First-principles data

Q: What does r2SCAN give for Zn<sub>2</sub>Ag<sub>2</sub>Pb<sub>3</sub>P<sub>4</sub> [P-3m1]?
A: The mass per unit volume is 7.558 g/cm³, the avg. NN distance r<sub>NN</sub> is 2.646 Å, the a-axis length is 4.230 Å, the lattice parameter c is 15.48 Å and the average Pb-site bond length (12 nearest neighbors) is 3.269 Å.

Q: What does rVV10 give for SnVSe<sub>2</sub>Te<sub>2</sub> [P2/m] (remark: not the ground state)?
A: The mass per unit volume is 5.941 g/cm³, the avg. NN distance r<sub>NN</sub> is 2.667 Å, the a-axis length is 6.240 Å, the b is 3.549 Å, the lattice parameter c is 7.373 Å and the β (conventional cell) is 93.99 degrees.

Task: estimate the HSE06 result for MnPbNa<sub>2</sub>P<sub>2</sub>O<sub>8</sub> [P-3m1].
Answer: mass per unit volume 4.769 g/cm³, avg. NN distance r<sub>NN</sub> 1.757 Å, a-axis length 5.387 Å, lattice parameter c 6.901 Å and average Pb-site bond length (6 nearest neighbors) 2.680 Å

Task: estimate the HSE06 result for Bi<sub>4</sub>Pt<sub>4</sub>Zr<sub>2</sub>Hf [I-42m].
Answer: mass per unit volume 12.31 g/cm³, avg. NN distance r<sub>NN</sub> 2.736 Å, a-axis length 6.486 Å, lattice parameter c 12.68 Å and avg. 1NN shell distance (Bi site) 2.937 Å